We ran HSE06 on the TiRh6Al5 (010) surface (Cmmm, no. 65) (12.6 Å film) and found that its workfunction is 4.98 eV.